Simulation summary

| formula | case | theory | remark | smallest pseudocubic lattice constant [Å] | middle pseudocubic lattice parameter [Å] | largest of the three pseudocubic cell lengths [Å] |
|---|---|---|---|---|---|---|
| Cr-doped monoclinic Hf0.5Zr0.5O2 (P21/c) with Cr on 12.5% of cation sites and charge-compensating vacancies on 3.12% of O sites | unstressed, disorder represented by a single Hf14Zr14Cr4O62 quasirandom cell | DFT (LDA) | not checked against measurements | 5.015 | 5.139 | 5.161 |
| Sr-doped polar orthorhombic HfO2 (Pca2₁) with Sr on 3.12% of cation sites and charge-compensating vacancies on 1.56% of O sites | Hf31SrO63 SQS supercell, one configuration, matched to the polar phase's (111) plane at 0% biaxial strain, own lowest-energy orientation | DFT-PBEsol | not checked against measurements | 5.024 | 5.065 | 5.240 |
| antipolar Pbca phase of Hf0.5Zr0.5O2 with Ca substituted on 3.12% of the cation sites and 1.56% of the O sites vacant for charge compensation | Zr16Hf15CaO63 SQS supercell, one configuration, matched to the polar phase's (001) plane at -1% biaxial strain, own lowest-energy orientation | DFT-PBEsol | not checked against measurements | 4.988 | 5.106 | 5.192 |
| Mn-doped, O-deficient tetragonal HfO2 (P42/nmc) with Mn on 3.12% of cation sites and compensating vacancies on 1.56% of O sites | unstressed, disorder represented by a single Hf31MnO63 quasirandom cell | r²SCAN+rVV10 | not checked against measurements | 5.055 | 5.057 | 5.166 |